scalar-relativistic r2SCAN predicts that an isolated pair of neutral H and Zr atoms (lowest electronic state found, spin-unrestricted) has a net number of unpaired spins (0.25 Å apart) of 5, a net number of unpaired spins (0.3 Å apart) of 5, a net number of unpaired spins (0.35 Å apart) of 5, a net number of unpaired spins (0.4 Å apart) of 5, a net number of unpaired spins (0.45 Å apart) of 3 and a net number of unpaired spins (0.5 Å apart) of 3.
scalar-relativistic r2SCAN gives a pair of neutral Al and Cr atoms in vacuum (lowest-energy spin-unrestricted solution found) a net number of unpaired spins (0.5 Å apart) of 1, a net number of unpaired spins (0.6 Å apart) of 1, a net number of unpaired spins (0.9 Å apart) of 3, a net number of unpaired spins (1 Å apart) of 3, a net number of unpaired spins (1.1 Å apart) of 3 and a net number of unpaired spins (1.2 Å apart) of 3.
scalar-relativistic r2SCAN predicts that a pair of neutral Sr and Xe atoms in vacuum (lowest-energy spin-unrestricted solution found) has a net number of unpaired spins (0.8 Å apart) of 0.00, a net number of unpaired spins (0.9 Å apart) of 0.00, a net number of unpaired spins (1 Å apart) of 0.00, a net number of unpaired spins (1.1 Å apart) of 0.00, a net number of unpaired spins (1.2 Å apart) of 2 and a net number of unpaired spins (1.5 Å apart) of 2.
scalar-relativistic r2SCAN predicts that an isolated pair of neutral Zn and Re atoms (lowest electronic state found, spin-unrestricted) has a net number of unpaired spins (0.8 Å apart) of 1, a net number of unpaired spins (0.9 Å apart) of 1, a net number of unpaired spins (1 Å apart) of 1, a net number of unpaired spins (1.1 Å apart) of 1, a net number of unpaired spins (1.2 Å apart) of 1 and a net number of unpaired spins (1.3 Å apart) of 1.
scalar-relativistic r2SCAN predicts that a pair of neutral C and Mn atoms in vacuum (lowest-energy spin-unrestricted solution found) has a net number of unpaired spins (1.4 Å apart) of 3.
scalar-relativistic r2SCAN gives a pair of neutral Ar and W atoms in vacuum (lowest-energy spin-unrestricted solution found) a net number of unpaired spins (0.7 Å apart) of 2, a net number of unpaired spins (0.8 Å apart) of 2, a net number of unpaired spins (0.9 Å apart) of 2, a net number of unpaired spins (1 Å apart) of 2, a net number of unpaired spins (1.1 Å apart) of 0.00 and a net number of unpaired spins (1.2 Å apart) of 2.
scalar-relativistic r2SCAN gives an isolated pair of neutral Be and Tc atoms (lowest electronic state found, spin-unrestricted) a net number of unpaired spins (1.6 Å apart) of 3.
scalar-relativistic LDA gives an isolated pair of neutral F and Lu atoms (lowest electronic state found, spin-unrestricted) (remark: unlike r2SCAN's) a net number of unpaired spins (0.45 Å apart) of 2, a net number of unpaired spins (0.5 Å apart) of 2, a net number of unpaired spins (0.6 Å apart) of 2 and a net number of unpaired spins (0.7 Å apart) of 2.
scalar-relativistic r2SCAN predicts that a pair of neutral Te and Pb atoms in vacuum (lowest-energy spin-unrestricted solution found) has a net number of unpaired spins (1 Å apart) of 0.00, a net number of unpaired spins (1.1 Å apart) of 0.00, a net number of unpaired spins (1.2 Å apart) of 0.00, a net number of unpaired spins (1.3 Å apart) of 0.00, a net number of unpaired spins (1.4 Å apart) of 0.00 and a net number of unpaired spins (1.5 Å apart) of 0.00.
scalar-relativistic ωB97M-V gives a pair of neutral Zn and Os atoms in vacuum (lowest-energy spin-unrestricted solution found) (remark: unlike r2SCAN's) a net number of unpaired spins (1.4 Å apart) of 0.00 and a net number of unpaired spins (1.8 Å apart) of 2.
scalar-relativistic CCSD(T) gives a pair of neutral Ti and Bi atoms in vacuum (lowest-energy spin-unrestricted solution found) (remark: unlike r2SCAN's) a net number of unpaired spins (2 Å apart) of 1.
scalar-relativistic Hartree-Fock predicts that an isolated pair of neutral Ru and Ir atoms (lowest electronic state found, spin-unrestricted) (remark: unlike r2SCAN's) has a net number of unpaired spins (0.9 Å apart) of 5 and a net number of unpaired spins (1.8 Å apart) of 5.
scalar-relativistic r2SCAN predicts that a pair of neutral Rb and Zr atoms in vacuum (lowest-energy spin-unrestricted solution found) has a net number of unpaired spins (2.4 Å apart) of 3, a net number of unpaired spins (2.6 Å apart) of 3, a net number of unpaired spins (2.8 Å apart) of 3 and a net number of unpaired spins (3 Å apart) of 3.
scalar-relativistic CCSD(T) predicts that a pair of neutral Ca and Cr atoms in vacuum (lowest-energy spin-unrestricted solution found) (remark: unlike r2SCAN's) has a net number of unpaired spins (2 Å apart) of 6.
scalar-relativistic r2SCAN gives an isolated pair of neutral Kr and Ta atoms (lowest electronic state found, spin-unrestricted) a net number of unpaired spins (0.35 Å apart) of 1, a net number of unpaired spins (0.4 Å apart) of 1, a net number of unpaired spins (0.45 Å apart) of 3, a net number of unpaired spins (0.5 Å apart) of 1, a net number of unpaired spins (0.6 Å apart) of 1 and a net number of unpaired spins (0.7 Å apart) of 1.
scalar-relativistic r2SCAN predicts that a pair of neutral Be and Ni atoms in vacuum (lowest-energy spin-unrestricted solution found) has a net number of unpaired spins (0.35 Å apart) of 2, a net number of unpaired spins (0.4 Å apart) of 2, a net number of unpaired spins (0.45 Å apart) of 2, a net number of unpaired spins (0.5 Å apart) of 2, a net number of unpaired spins (0.6 Å apart) of 2 and a net number of unpaired spins (0.7 Å apart) of 0.00.
scalar-relativistic Hartree-Fock gives a pair of neutral V and Nb atoms in vacuum (lowest-energy spin-unrestricted solution found) (remark: unlike r2SCAN's) a net number of unpaired spins (0.7 Å apart) of 2, a net number of unpaired spins (0.8 Å apart) of 2, a net number of unpaired spins (1.3 Å apart) of 2, a net number of unpaired spins (1.4 Å apart) of 2, a net number of unpaired spins (1.5 Å apart) of 0.00 and a net number of unpaired spins (1.6 Å apart) of 0.00.
scalar-relativistic r2SCAN gives a pair of neutral Se and Nb atoms in vacuum (lowest-energy spin-unrestricted solution found) a net number of unpaired spins (0.3 Å apart) of 1, a net number of unpaired spins (0.35 Å apart) of 1, a net number of unpaired spins (0.4 Å apart) of 1, a net number of unpaired spins (0.45 Å apart) of 3, a net number of unpaired spins (0.5 Å apart) of 1 and a net number of unpaired spins (0.6 Å apart) of 1.
scalar-relativistic Hartree-Fock predicts that an isolated pair of neutral F and Fe atoms (lowest electronic state found, spin-unrestricted) (remark: unlike r2SCAN's) has a net number of unpaired spins (0.25 Å apart) of 3, a net number of unpaired spins (1.3 Å apart) of 5, a net number of unpaired spins (1.4 Å apart) of 5 and a net number of unpaired spins (1.5 Å apart) of 5.
scalar-relativistic LDA gives an isolated pair of neutral S and Ru atoms (lowest electronic state found, spin-unrestricted) (remark: unlike r2SCAN's) a net number of unpaired spins (1.2 Å apart) of 0.00 and a net number of unpaired spins (1.6 Å apart) of 0.00.
scalar-relativistic r2SCAN gives a pair of neutral Se and Y atoms in vacuum (lowest-energy spin-unrestricted solution found) a net number of unpaired spins (0.3 Å apart) of 1, a net number of unpaired spins (0.35 Å apart) of 1, a net number of unpaired spins (0.4 Å apart) of 1, a net number of unpaired spins (0.45 Å apart) of 1, a net number of unpaired spins (0.5 Å apart) of 1 and a net number of unpaired spins (0.6 Å apart) of 1.
scalar-relativistic r2SCAN gives a pair of neutral Ca and V atoms in vacuum (lowest-energy spin-unrestricted solution found) (remark: spin-contaminated, so the true ground state's may differ) a net number of unpaired spins (2 Å apart) of 5, a net number of unpaired spins (2.2 Å apart) of 5 and a net number of unpaired spins (2.4 Å apart) of 5.
scalar-relativistic PBE0 gives an isolated pair of neutral Mn and I atoms (lowest electronic state found, spin-unrestricted) (remark: unlike r2SCAN's) a net number of unpaired spins (1 Å apart) of 0.00.
scalar-relativistic Hartree-Fock gives an isolated pair of neutral Mg and Zn atoms (lowest electronic state found, spin-unrestricted) (remark: unlike r2SCAN's) a net number of unpaired spins (0.8 Å apart) of 4, a net number of unpaired spins (1.8 Å apart) of 2 and a net number of unpaired spins (2 Å apart) of 2.